DFT results

| compound | space group | theory | result |
|---|---|---|---|
| V3O5F | Amm2 | r2SCAN+U | ⟨V_Bader⟩(V) 7.3 Å^3; ⟨V_Bader⟩(O) 11.8 Å^3; ⟨V_Bader⟩(F) 11.2 Å^3 |
| Ga1 S1 | #166 | r2SCAN+rVV10 | m_e* 0.52 m0 |
| F6 K1 Rb4 | #167 | DFT-r2SCAN | net magnetization 0.09 μ_B/atom |
| CaRh2Sn2 | P4/nmm | DFT-r2SCAN | Drude plasma frequency 3.68 eV; v_F,rms 4.88 ×10⁵ m/s; interconnect figure of merit ρλ 18.8 ×10⁻¹⁶ Ω m²; min. plasma freq. 2.48 eV; largest principal value of ω_p 4.16 eV; figure of merit ρλ along the optimal transport axis 14.7 ×10⁻¹⁶ Ω m² |